Computed values

DFT (PBE) predicts that the (100) facet of WMoSi4 (C2/m) (8.1 Å film) has a mean nearest-neighbour distance of 2.563 Å, an extent of the slab's atomic coordinates along the surface normal of 6.236 Å and a shortest interatomic distance of 2.529 Å.
r2SCAN meta-GGA predicts that the (001) surface of tetragonal BaO2 (I4/mmm) (3.4 Å film) has a mean nearest-neighbour distance of 1.933 Å, an extent of the slab's atomic coordinates along the surface normal of 1.500 Å and a shortest interatomic distance of 1.501 Å.
MACE-MPA-0+D3(BJ) (machine-learned potential) gives the (110) facet of stishovite (SiO2) (6.0 Å film) a surface energy of 1.22 J/m^2. When SiO2 (phase not stated) is measured, the mean surface energy is 0.287 J/m².
r2SCAN meta-GGA gives the (11-20) facet of InGaAs2 (P3m1) (8.3 Å film) a surface energy of 0.49 J/m^2.
DFT (PBE) predicts that the (10-10) facet of HfN (P6_3/mmc) (10.9 Å film) has a N(E) within ~0.2 eV of E_F of 0.386 states/eV per atom.
DFT (PBEsol) predicts that a 2D sheet of ZrSnS2Se2 (Pm) (2 layers) (remark: doubtful) has a vacuum work function of 6.03 eV.
HSE06 hybrid DFT gives MgZn4SSe4 (R3m) a computed bandgap energy of 2.61 eV.
DFT (PBE) gives a neutral H_i center in PtCuAl4 (P4/mmm) (24-atom cell, from the pure elements) (remark: doubtful: it includes the strain energy of another functional's geometry) a formation enthalpy of 0.54 eV.
DFT (PBE) predicts that RbLi2Au3 (P-3m1) has an incompressibility of 27 GPa.
LAK gives rock-salt TaC (Fm-3m) a N(E) within ~0.4 eV of E_F of 0.275 states/eV per atom.
PBE+D3(BJ) gives HfCl4 (P2/c) an ε_∞ (isotropic average) of 3.241 and a directionally averaged long-wavelength refractive index of 1.800.
DFT-LDA predicts that Sn2S3Se (Pmc2_1) has a ΔH_f of -0.56 eV per atom.